compound  system  method  remark  per-cell infrared absorption intensity for light polarized normal to the surface [km/mol]
hydroxylated α-cristobalite SiO2(101) (single silanols, 4.9 OH/nm²)  band of the O-H stretch of weakly hydrogen-bonded OH bonded to Si (the lower in wavenumber of 2 such; one mode per cell) at the reacting site before the step O-HfCl3* + O → O-HfOCl2* + Cl (earlier: HfCl4 binds at O-H and loses Cl as HCl), 1.6 nm² supercell  GGA-PBEsol  not checked against measurements  10